First-principles data

* TiSe2O6 (P2_1/c): r²SCAN titanium electric field gradient (V_zz) 1.48 ×10²¹ V/m², quadrupole asymmetry parameter for titanium 0.95, absolute value of the nuclear quadrupole coupling constant of titanium 8.85 MHz, Ti NQR frequency ν_NQR (highest line) 1.71 MHz, selenium electric field gradient (V_zz) -35.4 ×10²¹ V/m², quadrupole asymmetry parameter for selenium 0.09
* Zn5Cu (Pmma): r²SCAN copper electric field gradient (V_zz) -1.39 ×10²¹ V/m², quadrupole asymmetry parameter for copper 0.00, absolute value of the nuclear quadrupole coupling constant of copper 7.41 MHz, Cu NQR frequency ν_NQR (highest line) 3.71 MHz
* InRh6Sc5 (Immm): r²SCAN indium electric field gradient (V_zz) 0.20 ×10²¹ V/m², quadrupole asymmetry parameter for indium 0.08, absolute value of the nuclear quadrupole coupling constant of indium 3.72 MHz, In NQR frequency ν_NQR (highest line) 0.619 MHz
* La5Sb3 (P63/mcm): r²SCAN+rVV10 antimony electric field gradient (V_zz) 5.36 ×10²¹ V/m², quadrupole asymmetry parameter for antimony 0.73, absolute value of the nuclear quadrupole coupling constant of antimony 70.4 MHz, Sb NQR frequency ν_NQR (highest line) 19.5 MHz